First-principles data

With HISS+SOC, we obtain for orthorhombic Mg2CdSc6Zn3 [#65] (remark: doubtful: it includes the strain energy of another functional's geometry) a formation energy referenced to the P4/mmm phases of MgSc2Zn and CdSc2Zn of -3.216 meV/atom.